With r2SCAN, we obtain for MgRhIrSn (space group F-43m) an electrons per atom (filled shells, Sn 5p) of 2.9 and a band centre from the Fermi level (filled shells, Sn 5p) of -4.83 eV.

With r2SCAN, we obtain for La2CF (space group R3m) an electrons per atom (filled shells, F 2p) of 5.6 and a band centre from the Fermi level (filled shells, F 2p) of -7.44 eV.